alpha-Al2O3 [R-3c], Mg on Al's site next to interstitial Cu, charge +1, spin 1/2, about C1 symmetry, nucleus: Mg with 6 O at 1.91 to 2.08 Å and 1 Cu at 2.20 Å, part of the defect, 2.2 Å from the atom with the most spin | DD-PBE0 on HSE06 geometries (remark: the isotropic part lacks core polarization) | isotropic part of the ²⁵Mg hyperfine tensor: 1.36 MHz | ²⁵Mg axial hyperfine parameter b (A∥ = a + 2b): -0.24 MHz
periclase (MgO), Ag_Mg, charge +1, spin 1, about Oh symmetry, nucleus: Mg with 6 O at 2.08 to 2.13 Å, 3.01 Å from the atom with the most spin, mean of 12 alike | r2SCAN on HSE06 geometries (remark: the isotropic part lacks core polarization) | isotropic part of the ²⁵Mg hyperfine tensor: 0.52 MHz | ²⁵Mg axial hyperfine parameter b (A∥ = a + 2b): -0.09 MHz